Computed values

crystal, symmetry, system, functional, remark, result
SrVP2O8, C2/m, -, PET-OMat-S (machine-learned potential), -, volume 13 A^3/atom
ScZn2SbS3O3, P1, -, r2SCAN, doubtful: the cell and its end members may not have kept one structure, ΔE_mix vs. R3 ScZn2SbO6 and R3 ScZn2SbS6 68.71 meV per atom
LiIBr2, P63/mmc, uniaxial [1-100] strain of +2%, r2SCAN, -, avg. transverse strain εT -0.387 %
ordered Sr0.5Ca0.5RuSi0.25Ge0.75, I4mm, -, PET-OMAD-S (machine-learned potential), -, "G_VRH 36.89 GPa; E_VRH 90.02 GPa; Γ-point frequency of the computational cell's topmost phonon branch 373.1 cm^-1; ΔE_mix vs. P4mm SrCaRu2Ge2 and P4mm SrCaRu2Si2 -4.647 meV per atom; Poisson's ratio (Hill) 0.220; speed of sound (longitudinal, polycrystalline) 4.162 km/s"
LuInSe2, Amm2, -, PBEsol, -, ΔHf -1.1 eV per atom
Cu2CdSiSeSTe2, P1, -, HSE06, -, Γ-point frequency of the computational cell's topmost phonon branch 463.2 cm^-1; ΔE_mix vs. C2 Cu2CdSiS2Te2 and C2 Cu2CdSiSe2Te2 0.625 meV per atom
TiTaWAl, F-43m, -, PBEsol, -, bulk modulus B 191 GPa
Sr2AuSb, Fm-3m, -, LDA, -, volume 28 A^3/atom